Simulation summary

Within r2SCAN+rVV10//rev-vdW-DF2, the Ir(CH$_{2}$CHCH$_{2}$)(CO)$_{3}$ + O → Ir(CO)$_{3}$ + CH$_{2}$CH(CH$_{2}$)O reaction with all species adsorbed on Ir(211) (remark: this method puts whole depositions too far uphill) is found to have a reaction energy with each species adsorbed separately of -0.94 eV.
Within transition-state theory on rev-vdW-DF2//r2SCAN+rVV10, the reaction [C5H7O2]* + Ru(tmm)(CO)3 → [C5H7O2]Ru(tmm)(CO)2* + CO (Ru(tmm)(CO)3 = tricarbonyl(trimethylenemethane)ruthenium) at a full inhibitor layer of acetylacetone (enol) (bound by Hacac + OH* → C5H7O2* + H2O; 3.3 per nm²), less one molecule per cell, on amorphous HfO$_{2}$ with 6.7 OH/nm² (A = 1.19 nm², P = 10 Pa) (remark: not checked against measurements; one patch of a glass that a learned potential made; with estimated vibrations) is found to have a k$_{B}$ T² d ln k$_{des}$/dT for the gaseous product at 250 °C of 0.10 eV and a base-10 logarithm of the product desorption rate constant in s⁻¹ at 250 °C of 12.9.